Computed values

We ran TASK on ordered GaGeTe0.5S0.5 (P2/m) and found that its conduction-band effective mass is 0.16 m0.

When a sheet of TlNbOBr4 (C2) (2 layers) is calculated with HSEsol, the conduction-band effective mass is 0.57 m0.

When K2PbSnGeSe4 (Cm) is calculated with mBEEF, the conduction-band effective mass is 0.39 m0.

When In2BiSbO8 (Immm) is calculated with rSCAN (remark: doubtful: the gap is so narrow that the bands may be inverted), the conduction-band effective mass is 0.16 m0.

When MgMn2O8 (P-3m1) is calculated with r²SCAN+rVV10, the conduction-band effective mass is 2.85 m0.

We ran GGA-PBEsol on B6P (R-3m) and found that its conduction-band effective mass is 0.37 m0.

When Rb2HgGeSe4 (I-4) is calculated with r²SCAN+SOC, the conduction-band effective mass is 0.34 m0.

We ran TASK on Pb4AsI5 (C2/m) and found that its conduction-band effective mass is 0.24 m0.

We ran MN12-L on Na10CuAgAs4 (P2/m) and found that its conduction-band effective mass is 0.76 m0.

We ran r²SCAN on Cs2AgAuBr6 (I4/mmm) and found that its conduction-band effective mass is 0.32 m0.

We ran rMS-RPBEl on Fr2Te3 (Cmc21) and found that its conduction-band effective mass is 0.41 m0.

When BaBiBO4 (C2/m) is calculated with HSE03, the conduction-band effective mass is 0.76 m0.

When Te2SeSO8 (Cm) is calculated with MS2, the conduction-band effective mass is 0.62 m0.

When Sr4HgPb2 (R-3m) is calculated with r²SCAN (remark: doubtful), the conduction-band effective mass is 0.40 m0.

We ran MS-B86bl on ordered SrHf0.5Zr0.5O3 (I4/m) and found that its conduction-band effective mass is 0.65 m0.

When Sn2SiSe4 (Cm) is calculated with AM05, the conduction-band effective mass is 0.51 m0.

We ran EV93 on BaTeI (Immm) (remark: doubtful) and found that its conduction-band effective mass is 0.45 m0.

When SrCa5SeTe5 (Cm) is calculated with GGA-PBEsol (remark: doubtful), the conduction-band effective mass is 0.34 m0.

We ran r²SCAN on Cu2CdGeSSe3 (Cm) and found that its conduction-band effective mass is 0.06 m0.

When AgCdAlTe3 (Cm) is calculated with vdW-DF2, the conduction-band effective mass is 0.07 m0.

We ran LAK on K2LaBiSe4 (P2/m) (remark: doubtful) and found that its conduction-band effective mass is 0.39 m0.

We ran rVV10 on a 2D sheet of ZrS2Br2 (P-1) (1L) and found that its conduction-band effective mass is 3.01 m0.

When Y2ScN3 (Immm) is calculated with r²SCAN+SOC (remark: doubtful), the conduction-band effective mass is 0.22 m0.

When ordered BaScAuTe2.5Se0.5 (Pm) is calculated with r²SCAN (remark: doubtful: the gap is so narrow that the bands may be inverted), the conduction-band effective mass is 0.45 m0.

We ran rVV10 on a sheet of Mn2GeBr6 (C2/m) (2 layers) and found that its conduction-band effective mass is 1.49 m0.

When HfZr3S8 (P2/m) is calculated with HSE03 (remark: doubtful), the conduction-band effective mass is 0.65 m0.

When a 2D sheet of BiSbSe3 (Pmn21) (2 layers thick) is calculated with HSE06+D3(BJ), the conduction-band effective mass is 0.19 m0.

We ran HISS on LaPtI (P-3m1) and found that its conduction-band effective mass is 1.04 m0.

When Ga2AlBAs4 (Cm) is calculated with LDA, the conduction-band effective mass is 0.30 m0.

We ran rev-vdW-DF2 on Si2SeS (P1) and found that its conduction-band effective mass is 0.39 m0.

When a 2D sheet of Hf2Zr2SnS10 (C2/m) (1L) is calculated with r²SCAN, the conduction-band effective mass is 0.46 m0.

When Bi2O2BrI (P4mm) is calculated with HSEsol, the conduction-band effective mass is 0.34 m0.